First-principles data

## BaCaZnNSb (No. 11)
r2SCAN results
hole mass (harmonic mean over directions): 0.233 m_e
energy of mixing from Ca2ZnNSb and Ba2ZnNSb in the P21/m structure: -12.73 meV/atom

## Hf2FeIr (No. 123), substitutional Ru on the Fe site, 1 out of 8
r2SCAN+rVV10 results
density of states within about 0.4 eV of the Fermi level: 0.544 states/eV per atom
spin polarisation near the Fermi level: 18.52 %
net spin moment of the cell: 6.584 μB
largest spin moment on one atom: 1.763 μB

## LaAu6Si2 (No. 123), substitutional Ge on the Si site, 1 out of 8
PBEsol results
density of states within about 0.4 eV of the Fermi level: 0.337 states/eV per atom

## Co3NiSiGe (Pmn21), neutral Si vacancy, 24-atom cell
HSE12s results
density of states within about 0.4 eV of the Fermi level: 0.205 states/eV per atom
spin polarisation near the Fermi level: 5.03 %
net spin moment of the cell: 22.77 μB
largest spin moment on one atom: 2.338 μB

## Pd2Ag7 (No. 189), substitutional Li on the Ag site (13-fold site), 1 out of 21
r2SCAN results
density of states within about 0.4 eV of the Fermi level: 0.277 states/eV per atom

## β-tungsten monoboride, substitutional P on the B site, P doping level: 25%
HSE06 results
density of states within about 0.4 eV of the Fermi level: 0.327 states/eV per atom

## Co2NiAg (I4/mmm)
PBEsol results
bulk modulus: 192 GPa

## (001)-oriented ScAgTe2 surface (No. 113), 13.7 Å thick
mBEEF results
remark: doubtful: it includes the strain energy of another functional's geometry
surface energy: 0.26 J/m²